Simulation summary

Calculations on a rhombohedral In2PSb(11-20) slab (R3m) (film 4.4 angstroms in thickness) with GGA-PBEsol yield an electron affinity of 3.64 eV.

With vdW-DF2, we obtain for a monoclinic SnGeS2(010) slab (Cm) (film 5.9 angstroms in thickness) an electron affinity of 4.09 eV.

With GGA-PBEsol, we obtain for the (111) face of diamond (carbon) (4.1-Å-thick slab passivated with hydrogen) an electron affinity of 1.06 eV.

Calculations on the (010) surface of orthorhombic MgSiN2 (Pna21) (13.0 Å film) with GGA-PBE yield an electron affinity of 2.51 eV.

Calculations on the (100) face of monoclinic magnesium metasilicate (MgSiO3) (C2/m) (film 18.8 angstroms in thickness) with HSE06@PBE yield an electron affinity of 2.83 eV.

Calculations on an orthorhombic VLiCs2S4(100) slab (Fddd) (film 5.8 angstroms in thickness) with GGA-PBE yield an electron affinity of 3.31 eV.

With GGA-PBEsol, we obtain for a trigonal GaCaLiAs2(11-20) slab (P3m1) (film 4.2 angstroms in thickness) an electron affinity of 3.00 eV.

With TPSS, we obtain for an orthorhombic RbO(100) slab (Immm) (film 8.3 angstroms in thickness) an electron affinity of 0.82 eV.